{"formula": "Fe4Co2PtNi", "sg": "P4/mmm", "case": "Al_Pt, 1 in 4", "xc": "DFT-PBEsol", "lattice constant a [Å]": 5.099, "lattice constant c [Å]": 3.505, "mean distance from the doped site to its 12 nearest neighbours [Å]": 2.530, "change in volume per atom [%]": -1.036}
{"formula": "MgCuIn4", "sg": "I4/mcm", "case": "Au_Cu, 1 in 4", "xc": "SCAN+rVV10", "density of states within about 0.4 eV of the Fermi level [states/eV per atom]": 0.276}
{"formula": "VIrRh2", "sg": "P4/mmm", "case": "neutral Va_V, 32-atom cell, from the pure elements", "xc": "DFT-r2SCAN", "defect formation energy [eV]": 3.49}
{"formula": "MnPd8", "sg": "I4/mmm", "case": "(110) facet, 11.6 Å film", "xc": "SevenNet-0 (machine-learned potential)", "surface energy [J/m2]": 1.13}
{"formula": "Mn2ZnGa", "sg": "Fm-3m", "case": "(110) facet, 6.2 Å film", "xc": "DFT-PBEsol", "remark": "doubtful: this method may have relaxed the cell to another structure than the given one", "work function [eV]": 4.82}
{"formula": "NbMnNiAl", "sg": "F-43m", "xc": "r2SCAN-L", "density of states within about 0.4 eV of the Fermi level [states/eV per atom]": 0.786}
{"formula": "BaOsF6", "sg": "R-3m", "case": "Sr_Ba, 1 in 4", "xc": "DFT (LDA)", "net spin moment of the cell [μB]": 8, "largest spin moment on one atom [μB]": 1.534}
{"formula": "Ti2CrRh", "sg": "P4/mmm", "case": "(110) surface, 10.6 Å film", "xc": "DFT-r2SCAN", "surface energy [J/m2]": 2.03}